Calculations on tetragonal strontium magnesium tungstate with HSE06@PBE yield a calculated smallest direct gap of 4.864 eV. As measured, it has an optical gap of 3.6 eV (onset of absorption, approximate).
With LDA, we obtain for La3LuO6 [Cm, monoclinic] a volume of 14.7 Å³ per atom.
Calculations on tantalum monocarbide (TaC) [F-43m, cubic] ([001], [110] shear strain component = +2.25%) with WC yield a density of states within about 0.2 eV of the Fermi level of 0.363 states/eV per atom and a mean Fermi velocity of 6.890 10⁵ m/s.
Calculations on CoPd2NiGe4 [Pm, monoclinic] (+1.5% strain along the [001] axis, no transverse cell relaxation) with SevenNet-0 (machine-learned potential) (remark: doubtful: it relaxed to a cell whose proportions differ from the given one's by over 8%) yield an energy relative to the unstrained cell of 1.392 meV/atom and a uniaxial stress, positive in tension of 1.923 GPa.
Calculations on Ga2AlAs3 [P3m1, trigonal] with PBEsol yield a volume of 22.8 Å³ per atom.
With PBE, we obtain for RuIr2NiSi8 [Cm, monoclinic] (in the RuCo2NiSi8 lattice) a density of states within about 0.4 eV of the Fermi level of 0.321 states/eV per atom.
Calculations on rock-salt rubidium bromide [Fm-3m, cubic] (biaxially strained by +1.5% in the (110) plane) with PBEsol yield a static dielectric constant of 5.4. Measurements on unstrained RbBr (Fm-3m) find a static permittivity of 4.9 (infrared reflectivity oscillator fit).
With MACE-MPA-0 (machine-learned potential), we obtain for HgCuSTe [P3m1] (remark: without LO-TO splitting) a highest zone-center phonon of 247 cm⁻¹.